Simulation summary

We ran r²SCAN+rVV10 on Ge₅₀Te₂₀S₃₀ glass (at.%) (remark: a learned potential made the glass) and found that its mass density (ρ) is 4.502 g cm⁻³, its Young's modulus (Y) is 31.5 GPa, its average CN is 2.99, its avg. bond length is 2.504 Å and its per-atom formation energy is -0.0700 eV per atom.
We ran r²SCAN+rVV10 on amorphous Hf65Si35 oxynitride with 50% N (remark: a learned potential made the glass) and found that its mass density (ρ) is 7.743 g cm⁻³, its Young's modulus (Y) is 152 GPa, its average cation coordination number is 5.26, its avg. bond length is 2.027 Å and its per-atom formation energy is -2.42 eV per atom.
We ran r²SCAN+rVV10 on amorphous Si69Y17P14 oxide (remark: a learned potential made the glass) and found that its mass density (ρ) is 2.768 g cm⁻³, its Young's modulus (Y) is 68.6 GPa, its average cation coordination number is 4.32, its avg. bond length is 1.764 Å and its per-atom formation energy is -3.02 eV per atom.
We ran r²SCAN+rVV10 on Hf₀.₆₇Sc₀.₂₈Al₀.₀₅O₀.₇₃₄N₀.₇₃₄ glass (remark: a learned potential made the glass) and found that its mass density (ρ) is 8.107 g cm⁻³, its Young's modulus (Y) is 149 GPa, its average cation coordination number is 5.54, its avg. bond length is 2.120 Å and its per-atom formation energy is -2.68 eV per atom.
We ran r²SCAN+rVV10 on (SnO₂)₀.₅₂(SiO₂)₀.₃(WO₃)₀.₁₈ glass (remark: a learned potential made the glass) and found that its mass density (ρ) is 5.032 g cm⁻³, its Young's modulus (Y) is 75.4 GPa, its average cation coordination number is 4.98, its avg. bond length is 1.904 Å and its per-atom formation energy is -2.13 eV per atom.
When As₁₉Se₃₇S₄₄ glass is calculated with r²SCAN+rVV10 (remark: a learned potential made the glass), the mass density (ρ) is 3.314 g cm⁻³, the Young's modulus (Y) is 11.4 GPa, the average CN is 2.19, the avg. bond length is 2.275 Å and the per-atom formation energy is 0.0343 eV per atom.
When amorphous Hf70Al30 oxynitride with 50% N is calculated with r²SCAN+rVV10 (remark: a learned potential made the glass), the mass density (ρ) is 8.463 g cm⁻³, the Young's modulus (Y) is 172 GPa, the average cation coordination number is 5.45, the avg. bond length is 2.074 Å and the per-atom formation energy is -2.55 eV per atom.
When amorphous Ti76Bi12Nb12 oxide is calculated with r²SCAN+rVV10 (remark: a learned potential made the glass), the mass density (ρ) is 4.803 g cm⁻³, the Young's modulus (Y) is 109 GPa, the average cation coordination number is 5.83, the avg. bond length is 2.003 Å and the per-atom formation energy is -3.05 eV per atom.
We ran r²SCAN+rVV10 on amorphous Si20Ag18S62 (remark: a learned potential made the glass) and found that its mass density (ρ) is 3.368 g cm⁻³, its Young's modulus (Y) is 30.6 GPa, its average CN is 3.23, its avg. bond length is 2.338 Å and its per-atom formation energy is -0.384 eV per atom.
We ran r²SCAN+rVV10 on (SiO₂)₀.₈₉₅(Al₂O₃)₀.₁₀₅ glass (remark: a learned potential made the glass) and found that its mass density (ρ) is 2.299 g cm⁻³, its Young's modulus (Y) is 73.9 GPa, its average cation coordination number is 4.00, its avg. bond length is 1.640 Å and its per-atom formation energy is -2.99 eV per atom.
We ran r²SCAN+rVV10 on Ge₇Sb₃₅Te₅₈ glass (remark: a learned potential made the glass) and found that its mass density (ρ) is 5.774 g cm⁻³, its Young's modulus (Y) is 20.9 GPa, its average CN is 2.69, its avg. bond length is 2.871 Å and its per-atom formation energy is 0.0118 eV per atom.
When Si₀.₈₆Mg₀.₁₄O₁.₃₅₃N₀.₃₃₈ glass is calculated with r²SCAN+rVV10 (remark: a learned potential made the glass), the mass density (ρ) is 2.570 g cm⁻³, the Young's modulus (Y) is 108 GPa, the average cation coordination number is 4.03, the avg. bond length is 1.708 Å and the per-atom formation energy is -2.52 eV per atom.